Compound & Space group & Case & Theory & Strain energy Es [meV per atom] & Average in-plane stress (tensile positive) [GPa] \\
\hline
violarite (Ni2FeS4) & Fd-3m, No. 227 & -0.75% biaxial strain in the (111) plane & CHGNet 0.3.0 (machine-learned potential) & 0.464 & -0.738 \\